Q: What does vdW-DF-cx give for silicon replacing germanium in A15 Cr3Ge (1 in 8)?
A: The substitutional energy is -0.9 eV.

Task: estimate the DFT-HSE06 result for Ca2Pb4Te3Se3 (Pmmm, no. 47).
Answer: unit-cell edge length a 4.451 Å, cell length b 6.324 Å, unit-cell parameter c 13.40 Å, density 6.730 g/cm^3, mean nearest-neighbour (NN) spacing 3.133 Å and Te–neighbour distance averaged over the 6 closest atoms 3.156 Å

Task: estimate the DFT-PBEsol result for a neutral antimony self-interstitial in LaPt3Sb (I4mm, no. 107) (25-atom cell, from the pure elements) (remark: doubtful: the cell, or its vacuum, may be too small for this result).
Answer: E_form 1.3 eV

Q: What does HSE12 give for the (001) surface of LuSn2 (Cmcm, no. 63) (4.3 Å film) (remark: doubtful: it includes the strain energy of another functional's geometry)?
A: The surface energy per unit area is 0.8 J m-2.

Q: What does DFT-HSE06 give for the (100) surface of Cu8Se (I4/mmm, no. 139) (11.7 Å film) (remark: doubtful: it includes the strain energy of another functional's geometry)?
A: The surface energy per unit area is 1.0 J m-2.

Q: What does DFT-PBEsol give for a neutral germanium vacancy defect in ScNbGe (I4/mmm, no. 139) (30-atom cell)?
A: The D(E) averaged from about 0.4 eV below to about 0.4 eV above E_F is 0.875 states/eV per atom.

Q: What does DFT-HSE06 give for CsK3Sc4Te8 (Imm2, no. 44)?
A: The calculated E_g is 1.6 eV.

Task: estimate the vdW-DF-cx result for the (11-20) surface of Fe3Ga2 (R-3m) (4.0 Å film) (remark: doubtful: it includes the strain energy of another functional's geometry).
Answer: surface energy per unit area 2.1 J m-2

Task: estimate the MS2 result for Hf2ZrPt3Al3 (Amm2) (remark: doubtful: the cells may differ in a second way, such as a distortion that only some of them made, so their differences needn't come from the stated change).
Answer: D(E) averaged from about 0.4 eV below to about 0.4 eV above E_F 0.584 states/eV per atom

Q: What does DFT-HSE06 give for UV2 (Fd-3m)?
A: The D(E) averaged from about 0.4 eV below to about 0.4 eV above E_F is 1.180 states/eV per atom.

Q: What does DFT-PBEsol give for Au3SnBiSb (Cmcm, no. 63)?
A: The heat of formation is -0.1 eV per atom.

Q: What does PBEsol+SOC give for the (100) surface of Pr2NBi (P4/nmm, no. 129) (4.6 Å film)?
A: The net spin moment is 1.0 Bohr magnetons per atom.

Task: estimate the MS0 result for neutral antisite copper on the magnesium sublattice (4-fold site) in Mg2Co3CuO8 (R3m, no. 160) (28-atom cell).
Answer: net spin magnetic moment per cell 5 Bohr magnetons and highest spin moment of any atom 0.765 Bohr magnetons

Q: What does DFT-r2SCAN give for Ba6FeCoC8 (P-1, no. 2)?
A: The D(E) averaged from about 0.4 eV below to about 0.4 eV above E_F is 0.386 states/eV per atom, the spin polarization around the Fermi energy is -16.25 % and the highest spin moment of any atom is 1.825 Bohr magnetons.

Task: estimate the DFT-PBEsol result for aluminum replacing silicon in HfWSi (Pnma, no. 62) (1 in 8).
Answer: D(E) averaged from about 0.4 eV below to about 0.4 eV above E_F 0.361 states/eV per atom

Q: What does GW (G0W0 from r2SCAN) give for a neutral nitrogen vacancy defect in CsCdN3O6 (R3, no. 146) (33-atom cell)?
A: The calculated widest band gap in the vicinity of the Fermi level is 4.086 eV and the calculated energy gap between occupied and unoccupied states is 4.086 eV.

Task: estimate the PBEsol+DMFT result for a (11-20) surface slab of BaNiF6 (about 11 Å thick, with Cl for the outermost F).
Answer: largest paramagnetic-state d-shell local moment at long times 1.703 Bohr magnetons, maximum instantaneous local moment of a d shell 1.807 Bohr magnetons and ratio of the quasiparticle effective mass to the band mass 1.344

Task: estimate the DFT (LDA) result for K2NaYCl6 (R-3) (remark: doubtful: it includes the strain energy of another functional's geometry).
Answer: mixing energy relative to K3YCl6 and Na3YCl6 in the R-3 structure -12.98 meV/atom

Task: estimate the PBEsol+DMFT result for VNiGa (I4mm, no. 107).
Answer: largest paramagnetic-state d-shell local moment at long times 0.282 Bohr magnetons, maximum instantaneous local moment of a d shell 1.922 Bohr magnetons and ratio of the quasiparticle effective mass to the band mass 1.388

Task: estimate the PBEsol+DMFT result for the (110) surface of Fe3Ge (Fm-3m) (6.0 Å film).
Answer: largest paramagnetic-state d-shell local moment at long times 2.390 Bohr magnetons and maximum instantaneous local moment of a d shell 2.658 Bohr magnetons

Task: estimate the DFT (LDA) result for RhPt3 (I4/mmm, no. 139).
Answer: D(E) averaged from about 0.2 eV below to about 0.2 eV above E_F 1.871 states/eV per atom and avg. Fermi velocity v_F 3.543 10⁵ m/s

Q: What does DFT-PBEsol give for the (001) surface of Ta3Nb8 (C2/m, no. 12) (12.4 Å film)?
A: The electron work function is 3.9 eV.

Q: What does DFT (LDA) give for the (110) surface of Cs2KIrH6 (Fm-3m, no. 225) (6.2 Å film)?
A: The E_vac − E_CBM is 1.6 eV.

Task: estimate the DFT-HSE06 result for the (001) surface of Pt6Ni5P (Immm) (5.7 Å film).
Answer: D(E) averaged from about 0.2 eV below to about 0.2 eV above E_F 0.340 states/eV per atom, spin polarization around the Fermi energy -23.54 % and highest spin moment of any atom 1.378 Bohr magnetons